amorphous InGaZnO4 (cooled at 3 K/ps), O atom (bonded to 2 In and 2 Zn; 3.83 Å from the defect) at interstitial H (charge -1; as a hydroxyl; nearest metals Ga at 2.4 Å, Ga at 2.4 Å, Zn at 2.5 Å, In at 3.1 Å and In at 3.2 Å) / r²SCAN (remark: not checked against measurements; a learned potential made the glass; metals trap two of the electrons, and in HSE06 such forms are almost never as stable as charge +1; includes a lasting rearrangement of the glass; without the cell's charged background, about 0.2 eV higher per unit of positive charge; with the core hole its sign may differ) / initial-state O 1s binding energy relative to the average for oxygen in the defect-free film 0.30 eV / initial-state O 1s core-level shift (CLS) from the same atom's binding energy in the pristine structure 0.00 eV